DFT (PBEsol) predicts that Ga as a dilute alloying solute in YFe2Si3 (P-3m1) has a solution energy of Ga of -0.14 eV, a heat of solution of gallium at its solubility limit of 0.33 eV, a relaxation volume of the Ga solute of 3.2 Å³ and a change in heat of solution ΔH_sol on going from the elemental reference to saturation of 0.47 eV.

DFT (r2SCAN) predicts that Ga as a dilute alloying solute in HfGe2 (Fddd) has a solution energy of Ga of 0.09 eV, a heat of solution of gallium at its solubility limit of 0.56 eV, a relaxation volume of the Ga solute of 0.7 Å³ and a change in heat of solution ΔH_sol on going from the elemental reference to saturation of 0.48 eV.